DFT results

Task: estimate the HSE06 result for Li2NiO3 [C2/m, monoclinic].
Answer: calculated minimum direct band gap 3.19 eV

Q: What does r²SCAN give for Lu2WO6 [P-31c]?
A: The calculated minimum direct band gap is 3.41 eV.

Q: What does HSE06 give for Bi3F2O4Rb [Amm2, orthorhombic]?
A: The calculated minimum direct band gap is 3.94 eV.

Task: estimate the HSE06 result for F4Pd [I4_1md, tetragonal].
Answer: calculated minimum direct band gap 2.98 eV